Simulation summary

Compound	Symmetry	Case	Functional	Remark	Result
CaGeIn	P63/mmc	-	hybrid DFT (HSE06)	-	DOS near E_F (about ±0.2 eV) 0.304 states/eV per atom
Mo6NbTa2	P-31m	-	DFT-LDA	-	DOS near E_F (about ±0.2 eV) 0.502 states/eV per atom
Ir3V2	Immm	at 12 GPa	DFT-LDA	-	DOS near E_F (about ±0.2 eV) 0.954 states/eV per atom
Ga2MnSn6	P-62m	-	DFT (r2SCAN)	not the ground state	DOS near E_F (about ±0.2 eV) 0.531 states/eV per atom; max. atomic spin moment m_s 3.709 μ_B
BiNiPd	P-62m	-	hybrid DFT (HSE06)	doubtful	DOS near E_F (about ±0.2 eV) 0.294 states/eV per atom
Al5Cu3	Amm2	-	AM05	-	DOS near E_F (about ±0.2 eV) 0.334 states/eV per atom
Fe2GaTi3	P4/mmm	-	DFT (r2SCAN)	-	DOS near E_F (about ±0.2 eV) 0.523 states/eV per atom
TaWZr2C4	P2/m	on the lattice of TaWV2C4	HISS+SOC	-	DOS near E_F (about ±0.2 eV) 0.210 states/eV per atom
IrV	Pm-3m	-	HSEsol	-	DOS near E_F (about ±0.2 eV) 0.618 states/eV per atom; near-E_F spin polarization 86.35 %; max. atomic spin moment m_s 1.581 μ_B
AlCu2Ga2	P-3m1	-	DFT-LDA	-	DOS near E_F (about ±0.2 eV) 0.350 states/eV per atom
Au2LaRh	I4/mmm	-	WC+SOC	-	DOS near E_F (about ±0.2 eV) 0.222 states/eV per atom; average Fermi velocity 6.056 10⁵ m/s
ordered Sn0.5Ge0.5P	I-42d	-	DFT (PBEsol)	-	DOS near E_F (about ±0.2 eV) 0.288 states/eV per atom
CuHfPdSi2	I-4m2	-	DFT (PBEsol)	-	DOS near E_F (about ±0.2 eV) 0.266 states/eV per atom; modulus of rigidity (Hill average) 69.64 GPa; isotropic Young's modulus in the Voigt–Reuss–Hill (VRH) scheme 184.3 GPa; elastic stiffness coefficient c11 223.1 GPa; elastic stiffness coefficient c12 140.9 GPa; elastic stiffness coefficient c13 141.2 GPa
S3TeWZr	P3m1	-	hybrid DFT (HSE06)	-	DOS near E_F (about ±0.2 eV) 0.287 states/eV per atom
TiVSi	P4/nmm	-	N12	-	DOS near E_F (about ±0.2 eV) 0.543 states/eV per atom
C4TaTi2V	R-3m	-	DFT-LDA	-	DOS near E_F (about ±0.2 eV) 0.344 states/eV per atom
GeSb2Se2Te2	R-3m	-1% biaxial strain in the (10-10) plane	DFT (r2SCAN)	-	DOS near E_F (about ±0.2 eV) 0.110 states/eV per atom; energy relative to the unstrained structure 1.562 meV/atom; average in-plane normal stress (+ tensile, − compressive) -0.882 GPa
CaP2RhRu	I-4m2	on the lattice of SrRuRhP2	DFT (PBEsol)	-	DOS near E_F (about ±0.2 eV) 0.353 states/eV per atom; Drude plasma energy ħω_p averaged over directions 3.836 eV; ω_p (basal plane) 4.019 eV; intraband plasma energy for polarisation parallel to the c axis 3.441 eV; bulk resistivity × MFP, directional mean 18.29 10⁻¹⁶ Ω m²; ab-plane ρ × λ 17.50 10⁻¹⁶ Ω m²
ZrN	P-62m	-	hybrid DFT (HSE06)	-	DOS near E_F (about ±0.2 eV) 0.518 states/eV per atom
CuO3Sr2	Immm	+2% biaxial strain in the (010) plane	DFT (PBEsol)	-	DOS near E_F (about ±0.2 eV) 0.122 states/eV per atom; energy relative to the unstrained structure 6.937 meV/atom; average in-plane normal stress (+ tensile, − compressive) 3.769 GPa
Ag2CaMg2	I4/mmm	+1% biaxial strain in the (100) plane	SCAN	-	DOS near E_F (about ±0.2 eV) 0.460 states/eV per atom
ZrPt2	I4/mmm	-	HISS	-	DOS near E_F (about ±0.2 eV) 0.371 states/eV per atom; average Fermi velocity 4.833 10⁵ m/s
CGe3	R-3m	+1.6% biaxial strain in the (0001) plane	DFT (r2SCAN)	-	DOS near E_F (about ±0.2 eV) 0.046 states/eV per atom; energy relative to the unstrained structure 5.893 meV/atom; average in-plane normal stress (+ tensile, − compressive) 3.341 GPa
FeMnS2	P-4m2	-	rVV10	doubtful	DOS near E_F (about ±0.2 eV) 0.642 states/eV per atom; average Fermi velocity 1.021 10⁵ m/s; near-E_F spin polarization 49.61 %; modulus of rigidity (Hill average) 20.38 GPa; isotropic Young's modulus in the Voigt–Reuss–Hill (VRH) scheme 50.53 GPa; elastic stiffness coefficient c11 81.91 GPa
C15 Cr2Ti	-	+3% biaxial strain in the (001) plane	hybrid DFT (HSE06)	-	DOS near E_F (about ±0.2 eV) 0.358 states/eV per atom; energy relative to the unstrained structure 17.63 meV/atom; average in-plane normal stress (+ tensile, − compressive) 6.888 GPa
Co6MoTi	P4/mmm	-	DFT (PBEsol)	-	DOS near E_F (about ±0.2 eV) 0.933 states/eV per atom; modulus of rigidity (Hill average) 154.3 GPa; isotropic Young's modulus in the Voigt–Reuss–Hill (VRH) scheme 387.7 GPa; elastic stiffness coefficient c11 410.3 GPa; elastic stiffness coefficient c12 194.4 GPa; elastic stiffness coefficient c13 193.8 GPa
La3LuS4	Cmmm	-	DFT (PBEsol)	-	DOS near E_F (about ±0.2 eV) 0.493 states/eV per atom; modulus of rigidity (Hill average) 43.60 GPa; isotropic Young's modulus in the Voigt–Reuss–Hill (VRH) scheme 113.2 GPa; ν_H 0.298; polycrystalline longitudinal sound velocity 4.832 km/s; polycrystalline transverse sound velocity 2.591 km/s
BaCuInSn2	Imm2	on the lattice of BaPtInSn2	GAM	-	DOS near E_F (about ±0.2 eV) 0.331 states/eV per atom
Ga2Sc3Zn	P4/mmm	-	optB88-vdW	-	DOS near E_F (about ±0.2 eV) 0.600 states/eV per atom
BiTiZn	I4/mmm	+3.6% shear strain between [110] and [001]	r²SCAN+SOC	-	DOS near E_F (about ±0.2 eV) 0.582 states/eV per atom; energy relative to the unstrained structure 3.749 meV/atom; shear stress component 1.639 GPa
Mo2RhCu	Pmmm	-	GAM	-	DOS near E_F (about ±0.2 eV) 0.736 states/eV per atom; average Fermi velocity 3.999 10⁵ m/s
Mo2RuNi	Cmmm	-	hybrid DFT (HSE06)	-	DOS near E_F (about ±0.2 eV) 0.476 states/eV per atom; average Fermi velocity 6.125 10⁵ m/s